Ge2H6Zn in P21/c, #14; optB88-vdW; volume 14.2 A^3/atom
FeSn in C2/m, #12, collinear AFM, moments changing sign from one (010) plane to the next; GGA-PBEsol; total magnetic moment per atom 0.00 Bohr magnetons per atom
ordered InP0.5As0.5 in Pm, #6, +1.5% (100) biaxial strain; GGA-PBEsol; volume 27.2 A^3/atom
Co2VSi2 in I4/mmm, #139, constrained to the Co2ZrSi2 lattice; HSE; total magnetic moment per atom 0.60 Bohr magnetons per atom